With r2SCAN, we obtain for an O atom (bonded to 1 Ga and 2 Zn; 2.53 Å from the defect) at an O vacancy (charge +2; the missing O was bonded to 1 In and 2 Ga; nearest metals Ga at 2.4 Å, Zn at 2.7 Å, Ga at 2.7 Å, In at 2.8 Å and Zn at 2.8 Å) in non-crystalline InGaZnO₄ formed by cooling at 3 kelvin per picosecond (remark: not checked against measurements; a learned potential made the glass; without the cell's charged background, about 0.2 eV higher per unit of positive charge; with the core hole its sign may differ) an O 1s binding energy shift without final-state effects, relative to the O average in the defect-free film of -0.20 eV and an initial-state O 1s core-level binding energy shift relative to the same atom in the defect-free structure of 0.23 eV.